mBEEF run on ZnHgPb₃S₅ (R3m, rhombohedral) finished: average electron effective mass = 0.68 mₑ